Computed values

Calculations on TaVS4 (space group C2/m, #12) with HSEsol yield a net spin moment of 0.33 μ_B/atom. Calculations on FeHgO (space group C2/m, #12) (spins ferromagnetic) with HSE06 hybrid DFT yield a net spin moment of 1.27 μ_B/atom. Calculations on HfTi2Cr2N5 (space group R3m) with TASK (remark: doubtful) yield a net spin moment of 0.50 μ_B/atom. Calculations on UTi2O6 (space group C2/m, #12) with PBEsol+SOC yield a net spin moment of 0.18 μ_B/atom. With r2SCAN meta-GGA, we obtain for UPtGa5 (space group P4/mmm, #123) (remark: doubtful) a net spin moment of 0.16 μ_B/atom. Calculations on Mn6RuPd (space group Pm-3) (on the lattice of V6RuPd) with OFR2 (remark: doubtful) yield a net spin moment of 1.89 μ_B/atom. With SCAN, we obtain for Li2BaCrO4 (space group I-42m, #121) (on the lattice of Li2SrCrO4) a net spin moment of 0.25 μ_B/atom. Calculations on Mg7NiO8 (space group P4/mmm, #123) with r2SCAN meta-GGA yield a net spin moment of 0.12 μ_B/atom. Calculations on Sn3CoNi12 (space group P4/mmm, #123) with DFT (PBEsol) yield a net spin moment of 0.29 μ_B/atom. Calculations on Pt2CoAl4 (space group P4/mmm, #123) with PBEsol+SOC yield a net spin moment of 0.16 μ_B/atom. With DFT (PBEsol), we obtain for NbCo2 (space group P63/mmc, #194) (-0.5% uniaxial strain along [0001]) a net spin moment of 0.26 μ_B/atom. Calculations on Ni5Cu3 (space group Cmmm) with DFT-LDA yield a net spin moment of 0.19 μ_B/atom.